Computed values

At the HISS level, an O vacancy near the interface of Al2O3 on cation-terminated In0.5Ga0.5As(001) (0.0 Å into the amorphous Al2O3 from interface 2, the lower cation-terminated (001) face of In0.5Ga0.5As against Al2O3, at a site bonded to 1 Al + 1 Ga + 1 In) (remark: one site in one model; shallow levels aren't counted; a lower structure may be missing) shows a stable charge across the gap of In0.5Ga0.5As of 2 e.